Calculated properties

tetragonal La6AuIn (space group I4/mmm) / r²SCAN / field gradient Vzz (Au): -5.29 ×10²¹ V/m² / field gradient's asymmetry (Au): 0.00 / quadrupole coupling size (Au): 70.0 MHz / highest NQR line (Au): 35.0 MHz
monoclinic Fe2RhPt2 (space group C2/m) / r²SCAN / field gradient Vzz (Pt): -4.85 ×10²¹ V/m² / field gradient's asymmetry (Pt): 0.57
trigonal FeAu2CrS4 (space group P-3m1) / r²SCAN / field gradient Vzz (Au): -45.5 ×10²¹ V/m² / field gradient's asymmetry (Au): 0.01 / quadrupole coupling size (Au): 602 MHz / highest NQR line (Au): 301 MHz
orthorhombic Hf2ZrNi2AuZn3 (space group Amm2) / r²SCAN / field gradient Vzz (Au): 17.2 ×10²¹ V/m² / field gradient's asymmetry (Au): 0.12 / quadrupole coupling size (Au): 228 MHz / highest NQR line (Au): 114 MHz
orthorhombic CaCoRu2B2 (space group Cmmm) / r²SCAN / field gradient Vzz (Ca): 5.06 ×10²¹ V/m² / field gradient's asymmetry (Ca): 0.92 / quadrupole coupling size (Ca): 4.99 MHz / highest NQR line (Ca): 0.973 MHz / field gradient Vzz (Co): -11.6 ×10²¹ V/m² / field gradient's asymmetry (Co): 0.41
Fe6Pd5Au (space group Immm) / r²SCAN / field gradient Vzz (Au): 4.91 ×10²¹ V/m² / field gradient's asymmetry (Au): 0.16 / quadrupole coupling size (Au): 64.9 MHz / highest NQR line (Au): 32.6 MHz
orthorhombic Na4AuSn (space group Fmmm) / r²SCAN / field gradient Vzz (Au): -36.5 ×10²¹ V/m² / field gradient's asymmetry (Au): 0.13 / quadrupole coupling size (Au): 483 MHz / highest NQR line (Au): 242 MHz
cubic AuSbAs (space group P213) / r²SCAN / field gradient Vzz (Au): -0.03 ×10²¹ V/m²
hexagonal CaPt2In (space group P63/mmc) / r²SCAN / field gradient Vzz (Pt): -8.30 ×10²¹ V/m² / field gradient's asymmetry (Pt): 0.00
tetragonal Hf2RhAu (space group P4/mmm) / r²SCAN / field gradient Vzz (Au): -2.60 ×10²¹ V/m² / field gradient's asymmetry (Au): 0.00 / quadrupole coupling size (Au): 34.4 MHz / highest NQR line (Au): 17.2 MHz
orthorhombic La2IrS5 (space group Pbam) / r²SCAN / field gradient Vzz (Ir): -5.38 ×10²¹ V/m² / field gradient's asymmetry (Ir): 0.36
orthorhombic CrCo5Pt6 (space group Immm) / r²SCAN / field gradient Vzz (Cr): -1.78 ×10²¹ V/m² / field gradient's asymmetry (Cr): 0.04 / quadrupole coupling size (Cr): 6.46 MHz / highest NQR line (Cr): 3.23 MHz